DFT results

Formula	Case	Functional	Change in surface-normal dipole per cell at the TS vs. the pre-reaction surface (outward positive) [e Å]	Partial atomic charge (Hirshfeld) of the reacting Ge in the transition structure [e]	Partial atomic charge (Hirshfeld) of the reacting I in the transition structure [e]	Partial atomic charge (Hirshfeld) of the reacting O in the transition structure [e]	Partial atomic charge (Hirshfeld) of the reacting H in the transition structure [e]	Dipole moment change Δμ_z per cell (z pointing out of the surface, after minus before the step, any volatile product removed) [e Å]
Ge(100)-(2×1), with one I on each dimer atom	etch step (*Ge)2(*GeI)GeI + H2O(g) → (*Ge)2(*GeI)Ge(OH) + HI(g) (H2O replacing I), 1.28 nm² cell	r2SCAN+rVV10	-0.27	0.16	-0.30	-0.18	0.07	-0.01